{"formula": "La₄Sr", "sg": "I4/mmm", "case": "Sr-site Eu (EuSr), 1 in 5", "xc": "HSEsol", "degree of spin polarisation around E_F [%]": 13.69, "total magnetization of the cell [Bohr magnetons]": 5.269, "maximum local spin moment [Bohr magnetons]": 7.272}
{"formula": "PtCuF₆", "sg": "P3̄1c", "case": "neutral native Pt interstitial (Ptᵢ), 48-atom cell", "xc": "r2SCAN", "remark": "doubtful", "degree of spin polarisation around E_F [%]": -99.80, "total magnetization of the cell [Bohr magnetons]": 6}
{"formula": "VHf₂Se₆", "sg": "R3̄", "xc": "r2SCAN+D3(BJ)", "degree of spin polarisation around E_F [%]": 71.03, "maximum local spin moment [Bohr magnetons]": 1.544}
{"formula": "Zn₆MnMg(010)", "sg": "Amm2", "case": "4.1 Å film", "xc": "PBEsol", "remark": "doubtful", "degree of spin polarisation around E_F [%]": -0.89}
{"formula": "Au₃Pd₁₂Mn", "sg": "P4/mmm", "xc": "r2SCAN+rVV10", "remark": "doubtful", "degree of spin polarisation around E_F [%]": -12.32}
{"formula": "Ni₂PtCo₂(110)", "sg": "I4/mmm", "case": "3.6 Å film", "xc": "PBEsol", "degree of spin polarisation around E_F [%]": -63.75, "maximum local spin moment [Bohr magnetons]": 1.877}
{"formula": "Fe2CoPt2Ni", "sg": "P4mm", "case": "(110) surface, 5.6 Å film", "xc": "HSE06", "remark": "doubtful", "degree of spin polarisation around E_F [%]": -40.90}
{"formula": "ZnCo₃(110)", "sg": "P4/mmm", "case": "5.3 Å film", "xc": "PBEsol", "remark": "doubtful", "degree of spin polarisation around E_F [%]": -74.41}
{"formula": "CoNiCu3Al5", "sg": "P4mm", "case": "(110) surface, 4.1 Å film", "xc": "r2SCAN+rVV10", "remark": "doubtful", "degree of spin polarisation around E_F [%]": -2.96}
{"formula": "Al₃Ni₃Co(100)", "sg": "Imm2", "case": "6.6 Å film", "xc": "HSE06", "degree of spin polarisation around E_F [%]": -3.39, "maximum local spin moment [Bohr magnetons]": 1.994}
{"formula": "Co₃TaTi₂", "sg": "P4/mmm", "case": "Ti-site Hf (HfTi), 1 in 8", "xc": "PBEsol", "remark": "doubtful: the cells may be in different spin or electronic states, so their differences needn't come from the stated change", "degree of spin polarisation around E_F [%]": -0.37, "total magnetization of the cell [Bohr magnetons]": 0.152, "maximum local spin moment [Bohr magnetons]": 0.211}
{"formula": "MnCo2Sn", "sg": "Fm-3m", "case": "Fe substituting for Co, 1 in 16", "xc": "PBEsol", "remark": "doubtful: the average over energy may be far from the value at the Fermi level itself, and can even change the other way", "degree of spin polarisation around E_F [%]": 45.41}
{"formula": "CoRh₈(001)", "sg": "I4/mmm", "case": "5.6 Å film", "xc": "PBEsol", "remark": "not the ground state", "degree of spin polarisation around E_F [%]": 7.15, "maximum local spin moment [Bohr magnetons]": 1.655}
{"formula": "Sn₂Cu₂La₃(100)", "sg": "Immm", "case": "6.6 Å film", "xc": "r2SCAN+D3(BJ)-ATM", "remark": "doubtful", "degree of spin polarisation around E_F [%]": 29.50}
{"formula": "Al₅Mn₂", "sg": "R3̄m", "case": "neutral Al vacancy (VAl) (11-fold site), 28-atom cell", "xc": "r2SCAN", "remark": "doubtful", "degree of spin polarisation around E_F [%]": -45.27, "total magnetization of the cell [Bohr magnetons]": 15.55, "maximum local spin moment [Bohr magnetons]": 2.614}
{"formula": "PdPt₂Co(110)", "sg": "P4/mmm", "case": "3.8 Å film", "xc": "r2SCAN", "remark": "doubtful", "degree of spin polarisation around E_F [%]": -47.17}